| crystal | space group | system | functional | remark | result |
|---|---|---|---|---|---|
| monoclinic hafnium(IV) oxide | - | complex of a N substitutional on O and a Ca substitutional on Hf, ground-state structure at each charge state q | DFT-HSE06 | the supercell may bias an open shell's anisotropy; not checked against measurements | slope of the defect formation energy versus biaxial strain in the (001) plane (tensile positive) for charge state 0 -169 meV/%; strain derivative of the defect formation energy under uniaxial tension along [100], charge state 0 -52 meV/% |
| Si-O bond breaking by HF + H3O⁺ (aqueous, SiO_xN_y cluster model Si(OH)3-OSi(NH2)3) | - | 1 M pre-complexed etchant, +3 explicit H2O, associative route | B3LYP-D4/C-PCM | this method missed its lab check | Gibbs free energy at 25 °C of the upper point relative to the lower point (points taken from the ωB97M-V barrier) 45.2 kJ mol⁻¹ |
| amorphous SiBCN (hydrogen content 8 at.%, cell composition Si28B24N54C8H10) | - | one Xe atom | rev-vdW-DF2 on r²SCAN+rVV10 geometries | not checked against measurements; the glass is a bond-switching model; in some cells what the saddle joins is unconfirmed, or a structure isn't fully relaxed, or the barrier is only a lower bound for its path, or one of the path's saddles is unconfirmed, so the barrier may be too low | median activation energy of permeability for 5 model cells (peak of the lowest-barrier path across the glass, gas-phase reference) 3.34 eV |
| SiH2Cl2 on 4H-SiC(000-1) terminated by one H atom per surface C atom | - | 1.02 intact molecules per nm² | ωB97M-V//r²SCAN+rVV10 | not checked against measurements | ΔE_ads (negative means binding) -0.36 eV |
| 6-atom Mn nanocluster on a single-layer 1T-PtSe2 nanosheet | - | lowest in energy among the flat-lying isomers | r²SCAN+rVV10 | its magnetic state differs between methods; the flat form isn't level | minimum Mn–Mn distance within the cluster 2.59 Å; shortest bond length to surface Se 2.47 Å; q_B(cluster) 3.04 e; Hirshfeld net spin population N↑ − N↓ of the cluster 8.4 Bohr magnetons; binding energy of the cluster to the surface, relative to the free cluster in the same frozen geometry (positive if bound) 6.66 eV |
| one boron atom introduced into the amorphous Ti60Ni40 structure | - | in one cell, at the highest saddle of the easiest endless path, with nearby atoms Ni 1.96, Ni 2.10, Ti 2.18, Ti 2.26, Ti 2.28, Ti 2.44, Ti 2.51 Å away | DFT-r2SCAN | a learned potential made the glass; no mode is imaginary here, as the unstable one also moves the host | ν_min of the three B modes (host fixed) 244 cm^-1; rigid-host ν_vib(B) for the middle of the three modes 532 cm^-1; ω_max of the three B vibrational modes in the frozen-host approximation 642 cm^-1 |
| single N2 molecule on suspended 1H-WS2 monolayer with two V_S, upper and lower face, at the nearest possible sites | - | - | RPBE-D3(0) on r²SCAN+rVV10 geometries | r2SCAN+rVV10 missed its lab check on the few such cases measured; the top is a crossing of two spin states, not a saddle; the spin crossing may be too high; the gas bonds to the opening on its way, and may stay there; the molecule splits and forms again on the way; the molecule can also react with the sheet; partly strain, at r2SCAN+rVV10's lattice constant | ΔE_TS for permeation (vs. free gas) 1.24 eV; energy barrier E_b for crossing the membrane from the physisorption well 1.42 eV |
| c-boron nitride | - | Si substitutional on B, charge 0, spin 1/2, about C3v symmetry, nucleus: B with 4 N at 1.54 to 1.58 Å, 2.62 Å from the atom with the most spin, mean of 3 alike | DD-PBE0 on HSE06 geometries | this charge is never the stable one; the cell is far too small for this state | isotropic ¹¹B hyperfine coupling constant 0.09 MHz; dipolar hyperfine coupling T of ¹¹B (A∥ = a_iso + 2T) 0.66 MHz; C_Q(¹¹B) 0.48 MHz; integrated spin magnetization in the atom's Voronoi volume 0.010 electrons |
| cobalt metal | #194 | unsupported (0001) film with a thickness of 0.79 nm, made, 4 layers of atoms, upper face decorated with ordered chlorine adatoms at an areal density of 9.6 nm⁻² | r²SCAN on rescaled PBEsol geometries | not checked against measurements; the adsorbed atoms are so close that they probably repel and overlap | surface binding energy per adsorbed Cl atom with respect to ½ Cl2 (negative if favourable, not ZPE-corrected) -1.10 eV |
| θ-tantalum(III) nitride | #187 | complex of a vacancy on the N sublattice and a C substitutional on N, in the most stable geometry along its diffusion pathway | DFT-r2SCAN | a rival form or path lies close; not checked against measurements | trace of the relaxation volume tensor 1.1 Å^3 |
| dangling bond on an In atom bonded to two P and one O, close to the interface of In-terminated InP(001) with Al2O3 | - | 0.4 Å into the InP from interface 2, the lower cation-terminated (001) face of InP against Al2O3, total charge 0, reaction: In-H → H in one of that atom's back bonds | HISS | one path at one site in one model; the bonds that change differ from those named; the products have a lower arrangement; not checked against measurements | reverse barrier 0.85 eV; energy change of the reaction (products minus reactants) 0.47 eV |
| amorphous InGaZnO_x (In/Ga/Zn molar ratio 2/1/3) | - | O atom (bonded to 3 In and 1 Zn; 2.72 Å from the defect) at an O vacancy (charge 0; the missing O was bonded to 3 In and 1 Zn; nearest metals In at 2.2 Å, In at 2.3 Å, Zn at 2.4 Å, Zn at 3.2 Å and Zn at 3.2 Å) | LAK on r²SCAN geometries | such values missed their lab check; a learned potential made the glass; it may ionize in a larger cell; includes a lasting rearrangement of the glass | ¹⁷O quadrupole coupling C_Q (eQV_zz/h) 2.84 MHz |